DFT results

Q: What does RPBE on r²SCAN geometries give for dissolved Cd in ditantalum nitride [No. 162] (chemical potentials bounded by the elemental phases or spontaneous vacancy formation, competing compounds not considered) (remark: the same calculation in r2SCAN missed its lab check)?
A: The equilibrium activation energy of diffusion by Ta vacancies, from its most stable site (Ta-rich) is 5.56 eV and the equilibrium activation energy of diffusion by Ta vacancies, from its most stable site (N-rich) is 4.39 eV.